Sn4MgTe5 (R-3m), (11-20) slab, slab thickness = 8.8 Å by hybrid DFT (HSE06) -> calculated smallest valence-to-conduction band gap at the same k-point 1.489 eV
rhombohedral BiFeO3 (R3c), Ta substituting for Bi, 1 in 8 by r²SCAN+rVV10 -> net spin magnetisation per cell 2 μ_B, highest spin moment of any atom 3.863 μ_B
AgInHfS3 (Cmcm), (010) surface, 7.5 Å film by DFT (r2SCAN) (remark: doubtful: it includes the strain energy of another functional's geometry) -> surface energy γ 0.4 J m⁻²
rock-salt NbC (Fm-3m), Y substituting for Nb, 1 in 27 by hybrid DFT (HSE06) -> mean density of states in a window of roughly ±0.4 eV centred on E_F 0.287 states/eV per atom
Sn2Pd9Pt (P4/mmm) by DFT (r2SCAN) -> mean density of states in a window of roughly ±0.4 eV centred on E_F 0.840 states/eV per atom
KNa2Sb (Fm-3m) by hybrid DFT (HSE06) -> calculated smallest valence-to-conduction band gap at the same k-point 1.482 eV [measured: band gap 1.0 eV (cubic, p-type photocathode)]
Co3Mn2Ta (Cmmm), (010) slab, slab thickness = 12.3 Å by DFT (PBEsol) -> mean density of states in a window of roughly ±0.2 eV centred on E_F 0.696 states/eV per atom, spin polarisation in the vicinity of the Fermi level 15.48 %, highest spin moment of any atom 3.476 μ_B
Cu4LuY3C4 (I-42m) by hybrid DFT (HSE06) -> atomic volume 16 Å^3/atom
Hg2Cd4S3Se3 (Pmm2), Li_Cd center (site 4 of 4), 1 of 8 replaced by hybrid DFT (HSE06) -> calculated widest band gap in the vicinity of the Fermi level 1.349 eV, calculated electronic gap between occupied and empty levels 0.000 eV
W2Mo2S5Te3 (P3m1), neutral S-on-Te antisite (site 2 of 3), 48-atom cell, from the pure elements by DFT (PBEsol) (remark: doubtful: it includes the strain energy of another functional's geometry) -> energy of formation -1.6 eV
AuCs5As2 (R-3m) by DFT (PBEsol) -> formation energy -0.4 eV/atom
LaAuAl (Imm2), (100) surface, 9.2 Å film by HSE12s -> mean density of states in a window of roughly ±0.2 eV centred on E_F 0.740 states/eV per atom